First-principles data

We ran r2SCAN+rVV10 on the reaction Si-O + NH3 → Si-NH2 + H-O of one molecule with one Si-O bond in HfSiO4 (amorphous) (one reaction site chosen for a low transition state: 1.59 Å bond, attacked Si 4-fold coordinated by O, leaving O linked to 1 Si and 1 Hf at 117° from the bond) (remark: a learned potential made the glass; the attacked bond doesn't fully break) and found that its calculated gamma-point energy gap of the simulation cell at the TS geometry is 4.18 eV and its calculated product-state energy gap of the cell at the Gamma point is 4.84 eV.
We ran PBE0-D3(BJ) on r2SCAN+rVV10 geometries on the reaction Hf-O + HBr → Hf-Br + H-O of one molecule with one Hf-O bond in Hf2Si2O5N2 (amorphous) (one representative site, d(Hf–O) = 1.97 Å, ∠Hf–O–Hf = 132°, attacked Hf bound to 4 O + 2 N, leaving O to 2 Hf) (remark: a learned potential made the glass; the molecule falls apart with no barrier; the attacked bond doesn't fully break) and found that its calculated product-state energy gap of the cell at the Gamma point is 4.98 eV.
We ran PBE0-D3(BJ) on r2SCAN+rVV10 geometries on the reaction Si-Si + CH3OH → Si-OCH3 + H-Si of one molecule with one Si-Si bond in H12Si108 model of a-Si:H with 10% H (at one 2.47 Å bond selected for its low-energy transition state, attacked Si coordinated to 4 Si, leaving Si to 4 Si at 102°, 104° and 135° to that bond) (remark: a learned potential made the glass) and found that its calculated zone-center band gap of the bare supercell before adding the molecule is 2.23 eV, its calculated E_g(Γ) of the cell in the reactant complex is 2.12 eV and its calculated product-state energy gap of the cell at the Gamma point is 2.25 eV.
We ran PBE0-D3(BJ) on r2SCAN+rVV10 geometries on the reaction Al-N + H2 → Al-H + H-N of one molecule with one Al-N bond in Al3O3N (amorphous) (attack at Al with 1 O and 3 N nearest neighbors, breaking a typical 1.89 Å bond to N, which has 4 Al neighbors and bond angles of 82°, 88° and 114° with that bond) (remark: a learned potential made the glass; the attacked bond doesn't fully break) and found that its calculated gamma-point energy gap of the simulation cell at the TS geometry is 5.36 eV and its calculated product-state energy gap of the cell at the Gamma point is 5.36 eV.